## Li4(OH)3Cl (P21/m)
DFT-r2SCAN results
absorption length at 30.4 nm (TDDFT): 49.4 nm
absorption length at 58.4 nm (TDDFT): 13.0 nm
TD-DFT reflectivity R at λ = 30.4 nm: 0.25 %
TD-DFT reflectivity R at λ = 58.4 nm: 4.1 %
ratio of the absorption depth at 30.4 nm to that at 58.4 nm: 3.8